## zinc-blende InP in F-43m, interstitial H
the study of a defect (r²SCAN, against HSE06's band edges) results
E_f(H_i⁺, EF = E_VBM): 1.02 eV